{"compound": "defect complex of an oxygen vacancy and an added sulfur atom near the a-Al₂O₃/a-InGaZnO₄ heterointerface", "system": "2.4 Å into the amorphous InGaZnO4 from interface 1", "method": "r2SCAN meta-GGA", "remark": "one site in one model; a metastable level in HSE06; the glass itself may hold the carrier; the same calculation in HSE06 missed its lab check", "+1/0 CTL referenced to the VBM of amorphous InGaZnO₄ [eV]": 0.11}
{"compound": "C_O near the a-SiO₂/a-InGaZnO₄ interface (model 2)", "system": "1.7 Å into the amorphous SiO2 from interface 1", "method": "HSE06 hybrid DFT", "remark": "one site in one model; this method missed its lab check", "+2/+1 CTL referenced to the VBM of amorphous InGaZnO₄ [eV]": 1.82}